Calculations on C20H16Cl2O4S2 (space group P-1, No. 2) with r2SCAN with spin–orbit coupling yield a VB spin splitting of 0.00 meV, a spin-splitting coefficient αVB of 0.00 eV Å, a magnitude of the conduction-band spin splitting of 0.00 meV and a spin-splitting coefficient αCB of 0.00 eV Å. With r2SCAN shifted to the HSE06 gap, we obtain for BaO12Sr3Ti4 (space group I4mm, No. 107) a RI at 589 nm (polarization ⊥ c) of 2.32 and a refractive index at 589 nm for light polarized along c of 2.28. With r2SCAN+rVV10, we obtain for AsGeP (space group P1, No. 1) a mean atomic volume of 24.4 Å3/atom. Calculations on Br5KPa (space group C2/c, No. 15) with r2SCAN+rVV10 yield an electron DOS mass mde of 13 m_0, an effective density of states in the conduction band at room temperature of 1.2e+21 per cm³, an energy separation to the next conduction band of the same spin of 0.12 eV, a hole density-of-states effective mass of 27 m_0, an effective valence band density of states (300 K) of 3.5e+21 per cm³ and an energy separation to the next valence band of the same spin of 1.99 eV. With DFT (r2SCAN), we obtain for Al3Ga2NiY3 (space group P-62m, No. 189) an optical dielectric constant (real part, 633 nm) of 4.3 and an imaginary relative permittivity (2nk) at 633 nm of 22. With DFT (r2SCAN), we obtain for Cd2F9K3Pd (space group P-3m1, No. 164) an electron DOS mass mde of 3.0 m_0, an effective density of states in the conduction band at room temperature of 1.3e+20 per cm³, an energy separation to the next conduction band of the same spin of 0.15 eV, a mh* of 3.1 m_0, a hole density-of-states effective mass of 7.6 m_0 and an effective valence band density of states (300 K) of 5.2e+20 per cm³. Calculations on AgIn2La6 (space group P-62m, No. 189) with DFT (r2SCAN) yield a saturation magnetisation μ_0M_s of 0.032 T and a spin polarisation P(EF) of -2 %. With DFT (r2SCAN), we obtain for AlGe2Sc (space group P4/mmm, No. 123) an Al–Ge nearest-neighbor distance of 2.88 Å and a Sc–Ge nearest-neighbor distance of 2.88 Å.